Simulation summary

DFT-PBEsol gives (Zn_Mg)_1 in wurtzite MgO, 16-f.u. cell (at zero stress) (remark: not checked against measurements; the wurtzite cell's phonons weren't tested) an energy above the rock-salt phase of 119.7 meV per formula unit.